| Crystal | Case | Method | Remark | Result |
|---|---|---|---|---|
| interstitial H near the interface of SiO2 on Si(111) | 0.1 Å into the amorphous SiO2 from interface 2, bonded to 2 Si at charge +1, bonded to 1 Si at charge -1 | hybrid DFT (HSE06) | one site in one model; this method missed its lab check | E(+1/-1) − E_V, with E_V of Si 0.89 eV; depth of the (+1/-1) transition level below the Si conduction band edge 0.23 eV; thermodynamic transition level ε(+1/-1) relative to the valence band maximum of amorphous SiO2 4.54 eV; (+1/-1) charge transition level below the CBM of amorphous SiO2 2.93 eV |
| O vacancy near the interface of HfO2/SiO2 on Si(001) | 0.9 Å into the amorphous SiO2 from interface 4, the lower (001) face of Si against SiO2, at a site bonded to 2 Si | TASK | one site in one model; one charge is only metastable; the same calculation in HSE06 missed its lab check | E(+1/0) − E_V, with E_V of Si -1.39 eV |